bare Ir(111) slab, surface Ir atom (bonded to 9 Ir, and to S of the adsorbate; 0.1 Å above the adsorbate-free surface's top heavy atom) beside intact adsorbed BuSH, at a coverage of 0.98/nm² / r²SCAN+rVV10 / shortest Ir–Ir bond length: 2.73 Å / longest Ir–Ir bond length: 2.77 Å / surface–adsorbate Ir–S bond length: 2.31 Å